[HSE06] Ga₂B₂N₃As (No. 8): calculated electronic band gap = 0.93 eV